Computed values

[LAK on r2SCAN geometries] amorphous InGaZnO4, O atom (bonded to 1 In and 3 Zn; 3.28 Å from the defect) at an O vacancy (charge +2; the missing O was bonded to 1 In and 3 Zn; nearest metals Zn at 2.0 Å, Zn at 2.1 Å, In at 2.3 Å, Zn at 2.6 Å and In at 3.2 Å) (remark: such values missed their lab check; a learned potential made the glass): ¹⁷O NMR quadrupolar coupling parameter C_Q = -2.61 MHz